wurtzite aluminum nitride (space group P6₃mc, no. 186), silicon-germanium pair (Si_{Al}–Ge_{Al}), charge +1, spin 1/2, about Cs symmetry, nucleus: Si with 4 N at 1.72 to 1.80 Å, part of the defect, 3.22 Å from the atom with the most spin / DD-PBE0 on HSE06 geometries (remark: this charge is never the stable one) / spin density integrated over the atom's Voronoi cell: 0.024 electrons
pristine Co(0001), surface Co atom (bonded to 9 Co, and to Cl of the adsorbate; 0.1 Å above the adsorbate-free surface's top heavy atom; one of 4 alike) beside reacted WOCl4 (split into Cl3OW (on Co) and Cl (on Co)), surface concentration Γ = 1.19 nm⁻² / r2SCAN ΔSCF on r2SCAN+rVV10 geometries (remark: its lab check passed, but had no case like this; its calibration, in a metal, may not carry over; other products may be lower; about the mean of a spin-split line) / Co 2p3/2 binding energy (referenced to the Fermi level, calibrated to one measured line): 778.28 eV
hafnon (hafnium silicate), hydrogen-aluminum pair (Hᵢ–Al_{Si}), charge +1, spin 1/2, about C1 symmetry, nucleus: Hf with 8 O at 2.05 to 2.31 Å, 2.2 Å from the atom with the most spin / HSE06 (remark: the isotropic part lacks core polarization) / Hf-177 isotropic HFCC: -13.8 MHz / axial part (A∥ − A_iso)/2 of the ¹⁷⁷Hf hyperfine tensor: -0.77 MHz
Ge(100) 2×1 with both atoms of every dimer bearing one Br, etch step (*Ge)2(*GeBr)GeBr + Cl(g) → (*Ge)2GeBrCl + *GeBr• (Cl• breaking the Ge-Ge dimer bond), 1.28 nm² surface cell / r2SCAN+rVV10 (remark: this method missed its lab check on barriers; a barrierless path may exist; semilocal DFT tends to lower or remove radicals' barriers) / energy barrier for the back reaction: 0.06 eV
the third transition state in the aqueous cleavage of the Sc-O bond of Sc(OH)2(H2O)-OSc(OH)2(H2O) (a cluster model of Sc2O3) by HF2⁻, 3 further explicit waters, etchant at 1 mol/L, a path on which the metal first binds the new group; at this point: Sc-O breaks / B3LYP-D4/C-PCM / Sc-O bond distance (bond to the leaving group): 3.093 Å / magnitude of the imaginary wavenumber: 89 cm^-1
GaAs(110) (clean surface), C atom (bonded to 2 F and C, and to As of the surface) of intact adsorbed hexafluorobutadiene, surface concentration Γ = 0.74 nm⁻² / HSE06 ΔSCF on r2SCAN+rVV10 geometries (remark: not checked against measurements) / C 1s core-level shift (CLS) from the line of C with bonds to 2 F and to C in gas-phase C₄F₆: -2.04 eV
clean (0001) surface of hexagonal La₂O₃, surface O atom (bonded to N of the adsorbate; 2.7 Å above the adsorbate-free surface's top heavy atom) beside reacted NF3 (split into NO (with O from the slab, on La and O) and 3 × F (on La)), surface concentration Γ = 0.83 nm⁻² / r2SCAN ΔSCF on r2SCAN+rVV10 geometries (remark: its lab check passed, but had no case like this; the substrate's O line converged slowly; other products may be lower; a little less sure, as it converged slowly) / O 1s core-level shift with respect to the substrate line: 4.25 eV / relaxation contribution to the O 1s chemical shift with respect to the substrate peak: 0.75 eV
2H-tungsten diselenide, hydrogen-molybdenum pair (Hᵢ–Mo_{W}), 2H polytype, at the measured lattice, charge 0, C2v symmetry, local vibrational mode: the 2nd highest of 3 / HSE06 / harmonic frequency calculated in the 72-atom host supercell with one k-point: 1192 cm^-1
amorphous indium gallium zinc oxide with an atomic ratio of In:Ga:Zn = 3:1:1, Zn atom (bonded to 5 O at 1.92 to 2.23 Å), pristine structure from quench run 7 / r2SCAN with semicore states (remark: such values missed their lab check; a learned potential made the glass) / ⁶⁷Zn quadrupole coupling constant (C_Q): -28.2 MHz
reaction of the NH₂O⁻ anion with GeH(SiH₃)₂–SiH₃ (model compound for SiGe) that cleaves the Ge–Si linkage in water, 1 M etchant, 3 more waters treated explicitly, direct channel with no intermediate adduct, distinct from the lowest-lying path found / r2SCAN-D4/SMD//B3LYP-D4 (remark: this method missed its lab check; ωB97M-V's barriers for Ge and SiGe are far above those from measured etch rates) / ΔG‡ at 25 °C (maximum rise in G from the reactants or any prior minimum): 136.4 kJ/mol
Al(CH₃)₂Cl* + RuF₅* → Al(CH₃)₂ClF* + RuF₄* step on the (110) surface of RuAl with mixed Al/Ru termination / harmonic transition-state theory on optB88-vdW//rev-vdW-DF2 (remark: the same calculation in rev-vdW-DF2 missed its lab check on barriers; an adsorbate has partly split; the path may rise further; only an estimate, as no saddle converged; further bonds break past the saddle) / log10 k_b (s⁻¹ per site, unit coverages) at 300 °C: -1.1
the reaction Al(acac)(CH3)2* → Al(CH3)2* + acac* on Ni(111), acac: acetylacetonate / harmonic transition-state theory on optB88-vdW//rev-vdW-DF2 (remark: the same calculation in rev-vdW-DF2 missed its lab check on barriers; a pose with a barely broken bond is lower; DFT didn't follow the whole path) / log10 k_f(200 °C) in s⁻¹: 4.2 / log10 k_f(300 °C) in s⁻¹: 5.8 / log10 k_f(400 °C) in s⁻¹: 7.0
amorphous Ga₂O₃, Ga atom (with a share of the trapped electrons; neighbours O at 1.88, 1.92 and 2.06 Å; nearest metal Ga at 2.54 Å; 1.38 Å from the defect) at an O vacancy holding one H (charge -1; as H on metal; the missing O was bonded to 3 Ga; nearest metals Ga at 1.4 Å, Ga at 1.5 Å, Ga at 2.6 Å, Ga at 2.8 Å and Ga at 3.4 Å) / LAK ΔSCF on r2SCAN geometries (remark: not checked against measurements; a learned potential made the glass; the structure isn't a minimum in HSE06; metals trap two of the electrons; without the cell's charged background, about 0.2 eV higher per unit of positive charge) / Ga 2p binding energy relative to the average for gallium in the defect-free film: -0.39 eV
Si₄O₅N₂/Si(001), Si atom (bonded to 1 N at 1.87 Å and 3 Si at 2.42 to 2.45 Å; bonded to the added N; 1.8 Å into the Si from the interface) at a Si dangling bond (backed by three Si, a centre of the Pb family) with N in place of the Si (charge 0; 0.8 Å into the Si from the interface) in a stack / PBEsol ΔSCF on HSE06 geometries (remark: atoms' shifts narrowly missed their lab check; one small model of the interface; the frozen core made Si's shifts 12% too large in test molecules) / ΔE_B(Si 2p) relative to the same atom in the defect-free system: 0.97 eV / Si 2p core-level shift in the initial-state approximation, with respect to the same atom in the absence of the defect: 0.97 eV / screening part of the defect-induced Si 2p core-level shift (same atom, with vs. without the defect): 0.00 eV
pseudomorphic Al0.25Ga0.75N on GaN(0001), Ga atom (bonded to 3 N at 1.94 Å; 2.0 Å from the defect's centre; 1.0 Å into the Al0.25Ga0.75N from the interface at the N face (000-1) of GaN) at an N vacancy (charge +1; 1.6 Å into the Al0.25Ga0.75N from the interface at the N face (000-1) of GaN) in a stack / PBEsol ΔSCF on HSE06 geometries (remark: atoms' shifts narrowly missed their lab check; one small model of the interface; the alloy is an ordered stand-in; includes this model's interface dipole) / Ga 2p binding energy shift referenced to the average in the interior of defect-free GaN: 0.50 eV / Ga 2p core-level shift in the initial-state approximation, relative to the average for atoms inside the GaN in the absence of the defect: 0.88 eV / screening part of ΔBE(Ga 2p) vs. avg. BE inside defect-free GaN: -0.38 eV
pristine Pd(111), intact adsorbed EtOH, surface concentration Γ = 0.95 nm⁻² / r2SCAN on r2SCAN+rVV10 geometries / work function (WF) of the surface with the adsorbed species: 4.56 eV